{"compound": "freestanding (010)-oriented ZrO2 thin film 6 cation layers thick, cut from the ferroelectric orthorhombic Pca2_1 phase", "system": "polar along c, each face carrying 2 HF per 27 Å² surface cell", "method": "r²SCAN+rVV10", "remark": "not checked against measurements; sensitive to the arrangement of H", "mean bond length of F bound to 2 cations (at the face with the higher vacuum level) [Å]": 2.25, "mean Bader charge of F bound to 2 cations (at the face with the higher vacuum level) [e]": -0.78, "mean bond length of O bound to 4 cations (at the face with the higher vacuum level) [Å]": 2.21, "mean Bader charge of O bound to 4 cations (at the face with the higher vacuum level) [e]": -1.33, "mean bond length of OH bound to 2 cations (at the face with the higher vacuum level) [Å]": 2.16, "mean Bader charge of OH bound to 2 cations (at the face with the higher vacuum level) [e]": -0.64}